DFT results

tetragonal TiGeO₄ (I4₁/a, no. 88), in the HfGeO₄ lattice by DD-r2SCANH+SOC => theoretical band-gap energy 3.95 eV
monoclinic PbGe₂Te₃ (Cm, no. 8), biaxially strained by -1% in the (001) plane by DFT-PBEsol => theoretical band-gap energy 0.54 eV
gallium nitride (GaN), shear strain of +1.5% between the [0001] and [1-100] directions by DFT-HSE06 => theoretical band-gap energy 3.16 eV [observed: unstrained GaN (2H, P63mc): band gap 3.39 eV (direct)]
orthorhombic palladium nickel silicide (PdNi₃Si₄) (Amm2, no. 38), biaxially strained by +2% in the (100) plane by DFT-HSE06 => theoretical band-gap energy 0.00 eV
monoclinic Au₃SiF₇ (Cm, no. 8) by MS0 => theoretical band-gap energy 0.67 eV
cubic niobium nickel germanide (NbNiGe) (F-43m, no. 216), in the NbNiSn lattice by DFT-HSE06 => theoretical band-gap energy 0.00 eV
wurtzite ZnSe, shear strain of +1.8% between the [11-20] and [1-100] directions by r2SCANh => theoretical band-gap energy 2.48 eV [observed: unstrained ZnSe (wurtzite, P63mc): band gap 2.8 eV (0 K, direct)]
rhombohedral Rb₃SbF₆ (R3, no. 146) by DD-r2SCANH => theoretical band-gap energy 8.49 eV
tetragonal copper cadmium titanium sulfide (Cu₂CdTiS₄) (I-42m, no. 121), uniaxial strain ε = -1.5% along [100] by r2SCAN50 => theoretical band-gap energy 4.59 eV
Ge3S2Se2Te2 (P3m1), on the lattice of Hf3S2Se2Te2 by DFT-HSE06 => theoretical band-gap energy 0.00 eV
trigonal tin sulfide (SnS) (P3m1, no. 156), biaxially strained by +0.75% in the (0001) plane by B3LYP => theoretical band-gap energy 1.22 eV [observed: unstrained SnS (herzenbergite, Pnma): band gap 1.1 eV (indirect)]
BAl2N3 (Cc), -2% biaxial strain in the (100) plane by DFT-r2SCAN => theoretical band-gap energy 3.50 eV
tetragonal CaGeO₂S (P4mm, no. 99) by LAK => theoretical band-gap energy 0.61 eV
trigonal In₃PAsSb (P3m1, no. 156) by WC => theoretical band-gap energy 0.00 eV
tetragonal iron tantalum oxide (FeTaO₄) (I-4m2, no. 119), biaxially strained by -2.4% in the (001) plane by r2SCAN0 => theoretical band-gap energy 4.64 eV
W2Ru5Ir (Amm2) by DFT-HSE06 => theoretical band-gap energy 0.00 eV